Simulation summary

Calculations on C2 Ge1 P4 in No. 224 with vdW-DF2 yield a density of states within about 0.4 eV of the Fermi level of 0.908 states/eV per atom.